Simulation summary

triclinic LiNiTe2O8 (P-1) | r²SCAN+U | crystal density: 5.78 g/cm^3
monoclinic BiInSeS2 (P2_1/m) | hybrid DFT (HSE06) | computed minimum vertical gap between the valence and conduction bands: 2.01 eV | computed SOC-corrected band gap: 1.28 eV
orthorhombic SrInAlTe4 (I222), (010) slab | DFT (r2SCAN) | VBM depth below vacuum: 5.8 eV
monoclinic AgHg2InS4 (Cm), phosphorus at the sulfur position | the study of a defect (r²SCAN+rVV10, along one configuration coordinate) | acceptor-related photoluminescence bandwidth (room temperature): 0.21 eV
monoclinic Li3Ba2TaN4 (C2/c) | r²SCANh | net magnetization: 0.0 μB/atom
CsNa3Li12Si4O16 (I4/m) | DFT (r2SCAN) | volume per atom: 10 A^3/atom
orthorhombic YSc2Mg2 (Cmcm), (100) slab | DFT (r2SCAN) | workfunction: 3.2 eV
UHfN2 (R-3m) | DFT (r2SCAN) (remark: the magnetic order is undecided) | net magnetization: 0.5 μB/atom
orthorhombic NiIrSi (Pnma) | DFT (r2SCAN) | volume per atom: 12 A^3/atom
triclinic Pr3Re2O9 (P-1) | DFT (r2SCAN) (remark: 4f moments left out) | net magnetization: 0.0 μB/atom
wurtzite AlN (P63mc) | r²SCAN+rVV10, without spin-orbit coupling, over all directions | effective mass of electrons: 0.31 m₀
Ga7AlAs8 (F-43m), (110) surface | r²SCAN+rVV10 | electron affinity χ from a semilocal functional: 4.06 eV | semi-local DFT ionization potential (IP): 5.20 eV